Calculated properties

With SevenNet-0+D3(BJ) (machine-learned potential), we obtain for a 2D slab of Bi2InSbS2Te4 (space group Pm) (1 layer thick) an E_form of -0.26 eV per atom.
With DFT-r2SCAN, we obtain for a neutral Li interstitial in 2H-SiC (space group P63mc) (under +1.5% of biaxial strain in the (0001) plane, 36-atom cell, C-rich) (remark: doubtful: it includes the strain energy of another functional's geometry) a ΔEf of 3.19 eV.
With DFT-PBE, we obtain for PtCuAl3 (space group P3m1) an E_form of -0.60 eV per atom.
Calculations on a 2D slab of GeBiInTe4 (space group R3m) (1 layer thick) with DFT-r2SCAN (remark: doubtful) yield an electron affinity χ of 4.57 eV.